Simulation summary

monoclinic TaVO5(11-2) slab [P21/c, No. 14], 2 O termination above half a plane of O and 2 V
functional: r²SCAN
E_surf: 0.74 J m⁻²

orthorhombic Sc3Ni4Ge4(121) slab [Immm, No. 71], Ni termination above Ge
functional: r²SCAN
E_surf: 1.46 J m⁻²

cubic LuNi2O4(100) slab [Fd-3m, No. 227], half a plane of Lu termination above 2 O
functional: r²SCAN
E_surf: 1.15 J m⁻²

orthorhombic Bi3AsS6(130) slab [Cmc21, No. 36], 2 S termination above Bi
functional: r²SCAN+rVV10
E_surf: 0.29 J m⁻²

Fe3F8·2H2O [P-1], (111) surface, ending in 2 H over O, half a plane of F and F
functional: r²SCAN+U
E_surf: 0.43 J m⁻²

orthorhombic SrCa3Sn2(010) slab [Pmc21, No. 26], Ca termination above Sn
functional: r²SCAN
E_surf: 0.67 J m⁻²

tetragonal BaZnSbF(102) slab [P4/nmm, No. 129], ZnF termination above Sb
functional: r²SCAN
E_surf: 0.40 J m⁻²

mullite-type LaMn2O5(010) slab, 2 O termination above La
functional: r²SCAN+U
E_surf: 1.82 J m⁻²

tetragonal Sr4As2O(001) slab [I4/mmm, No. 139], Sr termination above As
functional: r²SCAN+rVV10
E_surf: 0.66 J m⁻²

La5Ir2 [C2/c], (100) surface, ending in La over Ir
functional: r²SCAN
E_surf: 0.75 J m⁻²

trigonal barium cadmium tantalate (Ba3CdTa2O9) [P-3m1, No. 164], (01-12) face, half a plane of O termination above BaTa
functional: r²SCAN
E_surf: 0.94 J m⁻²

rhombohedral zirconium disulfide (ZrS2) [R-3m, No. 166], (0001) face, S termination above Zr, S and S
functional: r²SCAN+rVV10
E_surf: 0.15 J m⁻²